Computed values

| Compound | Symmetry | Case | Functional | Remark | net magnetization [μ_B/atom] |
|---|---|---|---|---|---|
| W3VS7Te | P3m1 | ferromagnetic order | DFT (LDA) | - | 0.06 |
| Cu2MoCl6 | R-3 | +1.5% biaxial (0001) strain at constant perpendicular cell length | DFT (LDA) | - | 0.22 |
| CrSCl | Pmmn | - | rev-vdW-DF2 | - | 1.00 |
| WIrCoCu | F-43m | - | MGGAC | doubtful | 0.29 |
| alpha-Sr2CrO4 | I4/mmm | - | TPSS | - | 0.29 |
| WIrCo2 | Cmcm | (010) in-plane biaxial strain of +1.6% | DFT-PBEsol | - | 0.15 |
| CaCo2As2 | I4/mmm | at the lattice parameters of YCo2As2 | HSE03 | - | 0.36 |
| Fe4Al3 | I4/mmm | - | BLYP | - | 1.10 |